[r2SCAN+rVV10] 2H-WSe2 (space group P6_3/mmc), point defect Mn(i): distance from the Mn atom to its nearest neighbour, Se (charge +2) = 2.56 Å, distance from the Mn atom to its nearest neighbour, Se (charge +1) = 2.56 Å, distance from the Mn atom to its nearest neighbour, Se (charge 0) = 2.30 Å, distance from the Mn atom to its nearest neighbour, Se (charge -1) = 2.29 Å